First-principles data

formula & case & theory & remark & segregation energy from a substitutional site in bulk CoSi2 (negative if bound) (most stable site) [eV] \\
\hline
Cl in place of Si at the Σ = 5 (310) symmetric tilt grain boundary (tilt axis [001]) in fluorite CoSi$_2$ & Γ = 1/0.89 atoms/nm² & RPBE & not checked against measurements & -1.97 \\